Computed values

clean Cu(111) surface, reaction HfCl4 → HfCl3* + Cl* at a full inhibitor layer of butylamine (bound by BuNH2 → C4H10N* + ½ H2; 6.1 per nm²), 1.48 nm² cell, gas at 10 Pa; transition-state theory on rev-vdW-DF2//r2SCAN+rVV10 (remark: not checked against measurements; a product has no bond to the surface, and might desorb; an inhibitor lifts off the surface, over an unknown barrier; from a constrained structure, not a true saddle; includes a rearrangement of the surface; the inhibitors move aside, over an unknown barrier; the top may be a constrained point on the way into the layer; with estimated vibrations); log10 of the net rate per site in s⁻¹, ignoring competing reactions (150 °C) -10.3; log10 of the net rate per site in s⁻¹, ignoring competing reactions (250 °C) -8.5; log10 of the net rate per site in s⁻¹, ignoring competing reactions (350 °C) -7.2